DFT results

[DD-PBE0] amorphous In-Ga-Zn oxide (In:Ga:Zn = 5:1:6) (remark: a learned potential made the glass; larger cells give narrower gaps): calculated gap with tail states = 2.91 eV
[DD-RSH-CAM (Thomas-Fermi range)] a-In-Ga-Zn-O with an In:Ga:Zn atomic ratio of 1:2:1 (remark: a learned potential made the glass; this method's gaps are too wide, to judge by measurements; larger cells give narrower gaps): calculated gap with tail states = 4.59 eV
[DD-PBE0] In-W-O in the amorphous phase, cation composition In:W = 5:1 (remark: a learned potential made the glass; not checked against measurements; larger cells give narrower gaps): calculated gap with tail states = 3.59 eV
[HSE06 on r2SCAN+rVV10 cells] amorphous form of Al2SiO5 (remark: a learned potential made the glass): calculated gap with tail states = 5.75 eV
[DD-PBE0] a-In-Ga-Zn-O with an In:Ga:Zn atomic ratio of 1:3:6 (remark: a learned potential made the glass; larger cells give narrower gaps): calculated gap with tail states = 3.70 eV
[HISS] amorphous In-Ga-Zn oxide (In:Ga:Zn = 4:2:3) (remark: a learned potential made the glass; larger cells give narrower gaps): calculated gap with tail states = 3.14 eV
[TASK] In-Zn-O in the amorphous phase, cation composition In:Zn = 1:3 (remark: a learned potential made the glass; this method's gaps are too narrow, to judge by measurements; larger cells give narrower gaps): calculated gap with tail states = 1.80 eV
[DD-RSH-CAM (Thomas-Fermi range)] Sn-Zn-O in the amorphous phase, cation composition Sn:Zn = 1:1 (remark: a learned potential made the glass; not checked against measurements; this method's gaps are too wide, to judge by measurements on In-Ga-Zn oxides; larger cells give narrower gaps): calculated gap with tail states = 3.99 eV
[PBEsol on r2SCAN+rVV10 cells] amorphous form of SnO2 (remark: a learned potential made the glass): calculated gap with tail states = 0.62 eV
[DD-RSH-CAM (Thomas-Fermi range)] amorphous In-Zn oxide (In:Zn = 1:2) (remark: a learned potential made the glass; this method's gaps are too wide, to judge by measurements; larger cells give narrower gaps): calculated gap with tail states = 3.55 eV
[HISS] amorphous Ga2O3 (remark: a learned potential made the glass; larger cells give narrower gaps): calculated gap with tail states = 4.62 eV
[HSE06] amorphous In-Ga-Sn-Zn oxide (In:Ga:Sn:Zn = 2:1:1:2) (remark: a learned potential made the glass; not checked against measurements; this method's gaps are too narrow, to judge by measurements on In-Ga-Zn oxides; larger cells give narrower gaps): calculated gap with tail states = 2.27 eV
[HSE06 on r2SCAN+rVV10 cells] amorphous form of Ta2O5 (remark: a learned potential made the glass): calculated gap with tail states = 4.81 eV
[r²SCAN] a-In-Ga-Zn-O with an In:Ga:Zn atomic ratio of 2:1:3 (remark: a learned potential made the glass; this method's gaps are too narrow, to judge by measurements; larger cells give narrower gaps): calculated gap with tail states = 1.09 eV
[HSE06] a-In-Al-Zn-O with an In:Al:Zn atomic ratio of 1:1:1 (remark: a learned potential made the glass; not checked against measurements; this method's gaps are too narrow, to judge by measurements on In-Ga-Zn oxides; larger cells give narrower gaps): calculated gap with tail states = 2.82 eV
[PBEsol on r2SCAN+rVV10 cells] amorphous GeSe (remark: a learned potential made the glass): calculated gap with tail states = 0.78 eV